[LDA] TaVFe4 (F-43m), neutral Ta monovacancy, 24-atom cell (remark: doubtful): N(E) within ~0.4 eV of E_F = 1.401 states/eV per atom, spin polarisation near the Fermi level = -3.80 %
[HSE06] La6MoO12 (R-3), P substitutional on O (next to 4 La), 1 in 24: calculated largest energy gap near the Fermi level = 1.661 eV, calculated energy gap between occupied and unoccupied states = 1.661 eV, cell spin magnetic moment = 1 μ_B
[BEEF-vdW] PdCuZnAl(110) surface (F-43m), 6.3 Å film (remark: doubtful: it includes the strain energy of another functional's geometry): γ_surf = 1.16 J m⁻²
[optB86b-vdW] VMoSb4 (Cm): N(E) within ~0.4 eV of E_F = 0.543 states/eV per atom
[r2SCAN+D3(BJ)] ordered YSc1.5Al0.5N3 (C2), neutral Y monovacancy (site 1 of 2), 48-atom cell, from the pure elements: defect formation energy = 9.09 eV
[r²SCAN] Ni2Cu3 (C2/m): total magnetic moment per atom = 0.17 μB per atom
[MACE-MPA-0 (machine-learned potential)] SrInAlGe2 (P3m1), Tl substitutional on Al, 1 in 9: substitutional energy = 0.48 eV
[r²SCAN] ordered TiTa0.25Nb0.75C2 (C2/m), neutral Nb antisite on the Ti site (site 2 of 2), 48-atom cell: N(E) within ~0.4 eV of E_F = 0.301 states/eV per atom
[GGA-PBEsol] UPd5Al2 (I4/mmm): lattice parameter along the a axis = 4.126 Å, unit cell dimension c = 14.68 Å
[GGA-PBEsol] Sr4Au2N (I4/mmm): lowest ω_opt(Γ) (< 0 if imaginary) = 39.98 1/cm
[SevenNet-0 (machine-learned potential)] Co3Si (Fm-3m), neutral Si antisite on the Co site (next to 4 Co and 4 Si), 32-atom cell, Co-rich: defect formation energy = 1.75 eV
[vdW-DF2] Sr2Au3Al6 (P-62m), (10-10) surface, 20.6 Å film: N(E) within ~0.2 eV of E_F = 0.472 states/eV per atom